Simulation summary

hybrid DFT (HSE06) predicts that Hf on Sr's site in Sr2Hf3O8 [C2/m] (remark: further charges may be stable) has a transition level above valence band (+2/0) of 5.21 eV, a transition level below conduction band (+2/0) of 0.74 eV, a transition level above valence band (0/-1) of 5.33 eV, a transition level below conduction band (0/-1) of 0.62 eV, a transition level above valence band (-1/-2) of 5.68 eV and a transition level below conduction band (-1/-2) of 0.28 eV.
r2SCAN+rVV10 predicts that half-Heusler BiPtYb has a nearest neighbours (Pt–Bi) of 2.89 Å and a nearest neighbours (Yb–Pt) of 2.89 Å.